formula & space group & case & method & remark & result \\
\hline
low-density amorphous InGaZnO4 (5.24 g/cm³) & - & O atom (bonded to 2 In and 1 Ga at 1.82 to 2.23 Å), quenched, defect-free, sample ID 3 & LAK on r2SCAN geometries & such values missed their lab check; a learned potential made the glass; the sign means little, as η is near 1 & electric quadrupole coupling constant C_Q of the O-17 nucleus 4.10 MHz \\
amorphous SiO2 with 4.1 OH per nm² & - & reaction [C2H2N3]* + HfCp(NMe2)3 → NMe2* + [C2H2N3]Hf(C5H5)(NMe2)2 (HfCp(NMe2)3 = (cyclopentadienyl)tris(dimethylamido)hafnium) at a full inhibitor layer of 1,2,4-triazole (bound by triazole + OH* → C2H2N3* + H2O; 3.4 per nm²), 1.45 nm² cell, gas at 10 Pa & transition-state theory on HSE06-D3(BJ)//r2SCAN+rVV10 & not checked against measurements; a higher saddle may lie on the way; an unconfirmed saddle; one patch of a glass that a learned potential made; the by-product is still bonded; the slab has a lower form; with estimated vibrations & log10 of the back-reaction rate constant in s⁻¹ at 250 °C 7.6 \\
NbRh & Pmma, #51 & - & LAK & not checked against measurements; the lattice has imaginary phonons at 295 K in one or more functionals & Sharvin conductance per unit area through the (001) plane 0.893 ×10¹⁵ S/m²; Sharvin conductance per unit area through the (100) plane 0.680 ×10¹⁵ S/m²; Sharvin conductance per unit area through the (010) plane 0.963 ×10¹⁵ S/m²; Sharvin conductance per unit area through the (110) plane 0.969 ×10¹⁵ S/m²; Sharvin conductance per unit area through the (101) plane 0.882 ×10¹⁵ S/m²; Sharvin conductance per unit area through the (011) plane 1.02 ×10¹⁵ S/m² \\
gaseous Te(tBu)F & - & name: (tert-butyl)fluorotellurium & ωB97M-V//ωB97X-D3(BJ) & - & E(cation//cation) − E(cation//neutral) -0.08 eV; anion energy change on optimisation from the neutral molecule's geometry -0.77 eV \\
As(NH2)(g) + e⁻ → As(g) + NH2⁻(g) & - & - & PBE0-D3(BJ)//ωB97X-D3(BJ) & not checked against measurements; a ground state's spin is unsure & thermodynamic threshold (T = 0 K) 2.10 eV \\
unimolecular decomposition of SiCl2I(g) to SiCl2(g) and I(g) & - & - & CCSD(T)//ωB97X-D3(BJ) & not checked against measurements & BDE(0 K) 1.30 eV \\
the reaction CpH* → (Cp)* + H* on W(110) & - & - & rev-vdW-DF2 & this method missed its lab check & activation energy (Ea) relative to the adsorbed reactant state 0.25 eV; energy of the activated complex relative to the reactant in the gas phase -2.35 eV \\
gas-phase ion-pair formation e⁻ + GeHMe2Cl → GeHMeCl⁺ + CH3⁻ + e⁻ & - & - & r2SCAN-D4//ωB97X-D3(BJ) & not checked against measurements & thermodynamic threshold (T = 0 K) 10.76 eV \\
the gas-phase dissociative electron attachment e⁻ + RuCl2 → RuCl + Cl⁻ & - & - & ωB97M-V//ωB97X-D3(BJ) & not checked against measurements & thermodynamic threshold (T = 0 K) 0.23 eV \\
4H-carborundum & - & complex of substitutional Mg on the Si site and H at an interstitial site (Mg(Si)–H(i)), 4H polytype, charge -1, Cs symmetry, local vibrational mode: the 2nd highest of 3, a bend or wag of H across its bond to C & HSE06 at r2SCAN's lattice & - & harmonic vibrational frequency 1269 1/cm \\
polar orthorhombic (Pca21) ZrO2 with La on 12.5% of the cation sites and Ta on 12.5% of the cation sites & - & cell and ions relaxed to zero stress, single Zr24La4Ta4O64 SQS cell, single-domain state, 1 along the long axis, 3 along P measured from the fluorite phase & GGA-PBEsol & not checked against measurements; the polar phase is strongly distorted; functionals disagree widely & e33 piezoelectric coefficient -2.68 C m⁻² \\
gaseous GeCl2(OH)2 & - & name: dichlorodihydroxygermane & binary-encounter-Bethe (BEB) theory on Hartree-Fock orbitals with an ωB97M-V threshold & not checked against measurements & total electron-impact ionization cross section at 100 eV 11.3 Å²; total electron-impact ionization cross section at 200 eV 9.23 Å²; total electron-impact ionization cross section at 500 eV 5.51 Å²; total electron-impact ionization cross section at 1000 eV 3.36 Å² \\
fluorine-doped silicate glass (SiOF) with 7 at% F (Si36F8O68 supercell) & - & one H2 molecule, bottleneck site of one supercell, within a ring formed by 8 Si and 8 O atoms, centred 1.83 Å from the closest atom of the undistorted network, shortest contact H···F = 2.09 Å & transition-state theory on r2SCAN+rVV10 & not checked against measurements; the glass is a bond-switching model; uncertain by an order of magnitude or more; a real film may be far more permeable & log10 of that cell's dilute-gas permeability in mol/(m s Pa) at 25 °C -20.8; log10 of that cell's dilute-gas permeability in mol/(m s Pa) at 200 °C -17.9; log10 of that cell's dilute-gas permeability in mol/(m s Pa) at 400 °C -16.3; log10 of that cell's dilute-gas permeability in mol/(m s Pa) at 900 °C -14.7 \\
aqueous equilibrium [TaO(OH)4(H2O)]⁻ + C2H5NO2 ⇌ [TaO(C2H4NO2)(OH)3]⁻ + 2 H2O & - & ligand, in any protonation state: glycinate & r2SCAN-D4/SMD//B3LYP-D4 with no outer waters & not checked against measurements, and ωB97M-V/SMD's mean absolute error on binding constants is 8.1 log units & log K at 25 °C 5.3 \\
antiperovskite Ca3AuN & - & cell and coordinates from the r²SCAN meta-GGA & HSE & - & Sharvin conductance per unit area through the (001) plane 0.321 ×10¹⁵ S/m²; Sharvin conductance per unit area through the (110) plane 0.375 ×10¹⁵ S/m²; Sharvin conductance per unit area through the (111) plane 0.405 ×10¹⁵ S/m² \\
P–Rh pair (neutral atoms, isolated) & - & screened-to-unscreened ratio of the internuclear potential, for the lowest state found & scalar-relativistic r2SCAN & not checked against measurements & V(r)/[Z₁Z₂e²/(4πε₀r)] at a separation of 1.1 Å 0.00662; V(r)/[Z₁Z₂e²/(4πε₀r)] at a separation of 1.2 Å 0.00426; V(r)/[Z₁Z₂e²/(4πε₀r)] at a separation of 1.3 Å 0.00264; V(r)/[Z₁Z₂e²/(4πε₀r)] at a separation of 1.4 Å 0.00148; V(r)/[Z₁Z₂e²/(4πε₀r)] at a separation of 1.5 Å 0.000676; V(r)/[Z₁Z₂e²/(4πε₀r)] at a separation of 1.6 Å 0.000124 \\
hafnium zirconate (HfZrO4) & Pc, #7 & H at an interstitial site (H(i)), ordered alloy, ground-state structure in each charge state & r²SCAN & not checked against measurements & Ω_rel for q = +1 with EF at the valence-band maximum 1.7 Å³; defect relaxation volume in charge state +1 at EF = E_CBM 3.8 Å³; strain derivative of the defect formation energy, dE_f/dε, for biaxial tension in the (001) plane, q = +1, EF at the VBM -27 meV/%; strain derivative of the defect formation energy under uniaxial tension along [100], charge state +1, Fermi level at the VBM -33 meV/% \\
gas-phase ion-pair formation e⁻ + hfac → CF3C(O)CHCO⁻ + CF3⁺ + e⁻ & - & parent molecule: the neutral radical of the hexafluoroacetylacetonato ligand & PBE0-D3(BJ)//ωB97X-D3(BJ) & not checked against measurements & thermodynamic threshold (T = 0 K) 8.70 eV \\
the gas-phase dissociative ionization e⁻ + Mo(dmae) → Mo + dmae⁺ (rearranged) + 2 e⁻ & - & dmae: 2-dimethylaminoethoxo & B2GP-PLYP-D3(BJ)//ωB97X-D3(BJ) & not checked against measurements & thermodynamic threshold (T = 0 K) 8.26 eV \\
single Ru adatom at the triangular-microfacet B-type step edge of Ru(0001), Cu-substituted at every third edge site & - & - & transition-state theory on PBEsol & the same calculation in r2SCAN+rVV10 missed its lab check on barriers; functionals disagree on its spin; the added element's arrangement is assumed & terrace hopping rate per path at 25 °C 0.16 s⁻¹; terrace hopping rate per path at 100 °C 76 s⁻¹; terrace hopping rate per path at 250 °C 86000 s⁻¹; terrace hopping rate per path at 400 °C 4.2e+06 s⁻¹ \\
monoclinic diarsenic triselenide & P21/c, #14 & Al at an interstitial site (Al(i)) & G₀W₀@r2SCAN + r2SCAN+rVV10 relaxation energies & a lower state may be missing; not converged with the cell's size; not checked against measurements & trap level Et − Ev (+3/+1) 0.69 eV \\
rutile TiO2 supercell (8 formula units) with 1 Zn and 2 Ta substituting for Ti atoms & - & lowest arrangement found, stress-free, space group Immm, the ideal rutile cell's axes a ≤ b & DFT-LDA & not checked against measurements & lattice parameter a 4.610 Å; b lattice parameter 4.610 Å; unit-cell dimension c 2.962 Å; V per formula unit 31.46 Å³; largest cell-angle deviation Δθ_max from 90° 0.4 deg \\
Si(100)-(2×1), with one H on each dimer atom & - & band of the bend of SiH bonded to three Si (10 modes per cell) at the reacting site before the step Si-H* + MoCl5 → Si-MoCl4* + HCl, 1.2 nm² cell & rev-vdW-DF2 & not checked against measurements & integrated IR absorption intensity per cell, polarised along the surface normal 0.9 km/mol \\
cyclo-CH(SiI3)CHCHCHCH_ads at the Co/Si-terminated CoSi(100) surface & - & - & r2SCAN+rVV10//rev-vdW-DF2 & the same calculation in rev-vdW-DF2 missed its lab check on binding energies; the slab's lower magnetic state isn't used & G_ads (harmonic), 10 Pa, 200 °C -1.00 eV; G_ads (harmonic), 10 Pa, 300 °C -0.68 eV; G_ads (harmonic), 10 Pa, 400 °C -0.37 eV \\
Pca2_1 HfO2(001) ferroelectric capacitor with Ni-terminated NiSi2(001) electrodes under short-circuit boundary conditions & - & single-domain film of 8 cation layers, abrupt interfaces, fluorite NiSi2 coherently strained to the film, cubic fluorite as the polarization reference & r2SCAN+rVV10 & not checked against measurements & mean out-of-plane polar cation–anion off-centring in the bulk material 0.29 Å \\
chlorotrimethylsilane molecule adsorbed on the clean (110) face of InP & - & molecular adsorption, coverage 0.68 nm⁻² & r2SCAN+rVV10 & - & shortest interfacial Cl-In bond, adsorbate Cl to substrate In 2.82 Å; maximum adsorption-induced Si–Cl bond length change 0.049 Å \\
the hcp Ru(0001) / 3 atomic planes of O-terminated rutile RuO2(100) / hcp Ru(0001) junction & - & listed from the bottom up, matched at 12:5:12 surface cells, strained by up to 3%, close-packed rows parallel & r²SCAN & an idealized interface; a layer is distorted or partly rebuilt; a lower structure may exist & d between underlying ruthenium and RuO2 1.22 Å; nearest-neighbour Ru–O spacing (minimum) between the underlying Ru and the RuO2 1.95 Å; shortest Ru-Ru distance (between the lower Ru and the RuO2) 2.58 Å \\
single Nb atom on freestanding pristine monolayer 1H-MoS2 & - & - & HSE06+rVV10 on r2SCAN+rVV10 geometries & not checked against measurements; a trap on the path costs more to leave; assumes that the spin changes freely & Eb for penetration through the sheet, from the landing site 1.61 eV \\
Xe–Os pair (neutral atoms, isolated) & - & most stable electronic state found, E = 0 for the dissociated atoms & scalar-relativistic LDA & not checked against measurements; lacks spin-orbit coupling, which matters here & interatomic potential at 1.2 Å 136.0 eV; interatomic potential at 1.3 Å 88.45 eV; interatomic potential at 1.4 Å 57.32 eV; interatomic potential at 1.5 Å 37.13 eV; interatomic potential at 1.6 Å 23.97 eV; interatomic potential at 1.8 Å 9.607 eV \\
interstitial O near the interface of amorphous SiO2 on amorphous InGaZnO4 (model 2) & - & within the a-InGaZnO4 film, 1.1 Å away from interface no. 2, (2 In, 1 Zn)-coordinated at net charge +2, (2 In, 1 Zn)-coordinated at net charge -2 & HSE & one site in one model; the defect moves or rebonds away from this site & total spin moment in charge state 0 0.00 Bohr magnetons; minimum bond length at the O atom (O–Zn bond), charge state 0 1.97 Å; Q(O) from IAO analysis, charge state 0 -0.97 e \\
amorphous In2O3 & - & O atom (bonded to 4 In; 3.25 Å from the defect) at an O vacancy (charge 0; the missing O was bonded to 3 In; nearest metals In at 1.9 Å, In at 2.4 Å, In at 3.1 Å, In at 3.7 Å and In at 3.8 Å) & r²SCAN & such values missed their lab check; a learned potential made the glass; the structure isn't a minimum in HSE06; it may ionize in a larger cell; includes a lasting rearrangement of the glass & electric quadrupole coupling constant C_Q of the O-17 nucleus -3.18 MHz; EFG tensor asymmetry 0.79 \\
the gas-phase reaction MnCp(CO)2(NH3) → MnCp(CO)(NH3) + CO & - & - & a collision-limit estimate on r2SCAN-D4//PBE0-D3(BJ) & not checked against measurements; a ground state's spin is unsure & upper limit of log10 k∞ (k∞ in s⁻¹) at 200 °C -3.0; upper limit of log10 k∞ (k∞ in s⁻¹) at 300 °C 0.9; upper limit of log10 k∞ (k∞ in s⁻¹) at 400 °C 3.6 \\